At the r²SCAN+D3(BJ)-ATM level, cubic H6 Ru1 Sr2 [Fm-3m, #225] ((001)-plane biaxial strain: +3%) shows a static permittivity of 10. According to r2SCAN, hexagonal Mg1 O3 Pd1 [P6322, #182] has a static permittivity of 12. According to r2SCAN, Ba2GeSe4 [Ama2] (-0.8% biaxial strain in the (001) plane) has a static permittivity of 11. At the r2SCAN level, tetragonal Be1 Li1 O4 V1 [I-4, #82] (+2.25% biaxial (100) strain at constant perpendicular cell length) shows a static permittivity of 8. At the N12 level, GaNbO4 [F-43m] (-0.75% uniaxial strain along [110]) shows a static permittivity of 4. According to PBEsol, orthorhombic O8 Ta1 V1 Zn3 [Cmc21, #36] has a static permittivity of 13. At the r²SCAN+D3(BJ) level, orthorhombic La2 O4 Se1 Te1 Y2 [Amm2, #38] shows a static permittivity of 24. At the r2SCAN level, tetragonal Cu1 In1 S4 Si1 [I-4, #82] shows a static permittivity of 9. At the r2SCAN level, RbCdInCl6 [P312] shows a static permittivity of 6. According to r2SCAN, rhombohedral As1 Cl1 Sr2 [R-3m, #166] ((0001)-plane biaxial strain: +2%) has a static permittivity of 14. According to r2SCAN, orthorhombic Br2 Cl2 Cs2 Pt1 [Pmm2, #25] has a static permittivity of 5. At the PBEsol level, tetragonal Cu1 Li1 Na2 O2 [I4/mmm, #139] shows a static permittivity of 8. According to r2SCAN, orthorhombic C1 Ca2 O4 [Pnma, #62] (cell parameters taken from Ca2SiO4) has a static permittivity of 15. At the r2SCAN level, monoclinic Ba2 Br2 Hg1 O2 [C2/m, #12] (+2.4% axial strain in the [001] direction) shows a static permittivity of 10. According to PBEsol, tetragonal K6 S2 Se1 [I4/mmm, #139] has a static permittivity of 6. According to PBEsol, AgCdAlS3 [Cm] (remark: doubtful) has a static permittivity of 9. At the r2SCAN level, rhombohedral Mg1 S3 Se1 Zn3 [R3m, #160] shows a static permittivity of 8. According to PBEsol, monoclinic As1 F4 K1 [C2, #5] has a static permittivity of 7. At the PBEsol level, rhombohedral Al2 Cd3 Te6 [R3, #146] shows a static permittivity of 11. At the r2SCAN level, Mg4ZnO5 [I4/m] shows a static permittivity of 12. According to PBEsol, ZnCdP4 [Pc] (+1.5% shear strain between [010] and [001]) has a static permittivity of 11. At the PBEsol level, RbCa2TaO5 [Immm] shows a static permittivity of 22. At the r2SCAN level, monoclinic Cl2 I1 Na1 [C2/c, #15] shows a static permittivity of 10. At the r²SCAN+D3(BJ)-ATM level, orthorhombic ordered Cd0.5Hg0.5S [Pmc21, #26] (remark: doubtful) shows a static permittivity of 14.